Computed values

a (11-20)-oriented PbZnCa surface in P63mc, No. 186 (slab thickness = 11.8 Å) was studied in r2SCAN-L (remark: doubtful: it includes the strain energy of another functional's geometry), where its surface energy σ equals 0.73 J m-2.

Within PBEsol, a (10-10)-oriented SnPtCa surface in P-62m, No. 189 (slab thickness = 12.7 Å) is found to have a surface energy σ of 1.04 J m-2.

a (11-20)-oriented RhNaRb2Cl6 surface in P-3m1, No. 164 (slab thickness = 10.4 Å) was studied in LDA (remark: doubtful: it includes the strain energy of another functional's geometry), where its surface energy σ equals 0.19 J m-2.

a (100)-oriented InCuAuPt surface in I-4m2, No. 119 (slab thickness = 6.0 Å) was studied in HSE06 (remark: doubtful: it includes the strain energy of another functional's geometry), where its surface energy σ equals 1.22 J m-2.

Within PET-OMat-S (machine-learned potential), the (10-11) surface of YTi6Sn4 in R-3m (4.8 Å film) is found to have a surface energy σ of 1.35 J m-2.

Within r2SCAN, a (010)-oriented Ga4CoIrSc2 surface in Amm2, No. 38 (slab thickness = 8.1 Å) is found to have a surface energy σ of 1.72 J m-2.

Within PBEsol+D3(BJ), a (101)-oriented Cu8Au surface in I4/mmm, No. 139 (slab thickness = 9.9 Å) (remark: doubtful: it includes the strain energy of another functional's geometry) is found to have a surface energy σ of 2.66 J m-2.

Within PBEsol, a (010)-oriented CsAsH2 surface in Cm, No. 8 (slab thickness = 14.8 Å) is found to have a surface energy σ of 0.16 J m-2.

The (100) surface of OsTe2 in Pnnm (21.1 Å film) was studied in r2SCAN, where its surface energy σ equals 1.67 J m-2.

The (001) surface of Pd8InSn2 in Immm (18.2 Å film) was studied in PET-OMat-S (machine-learned potential), where its surface energy σ equals 1.24 J m-2.

a (010)-oriented Hg2CdS3 surface in Cc, No. 9 (slab thickness = 12.4 Å) was studied in HSE06, where its surface energy σ equals 0.29 J m-2.

a (11-20)-oriented Al2InNAs2 surface in P3m1, No. 156 (slab thickness = 3.9 Å) was studied in LDA (remark: doubtful: it includes the strain energy of another functional's geometry), where its surface energy σ equals 0.63 J m-2.

Within MACE-MPA-0 (machine-learned potential), a (110)-oriented Al2Ru5Ta2Ti surface in P4/mmm, No. 123 (slab thickness = 8.7 Å) is found to have a surface energy σ of 2.15 J m-2.

The (010) surface of BeZnS2 in Cm (3.6 Å film) was studied in HSE06, where its surface energy σ equals 0.37 J m-2.

Within PBEsol, a (001)-oriented CdTl2GeS4 surface in I-42m, No. 121 (slab thickness = 9.7 Å) is found to have a surface energy σ of 0.84 J m-2.

a (100)-oriented In5N2P2Sb surface in I-4m2, No. 119 (slab thickness = 3.9 Å) was studied in vdW-DF3-opt2 (remark: doubtful: it includes the strain energy of another functional's geometry), where its surface energy σ equals 0.54 J m-2.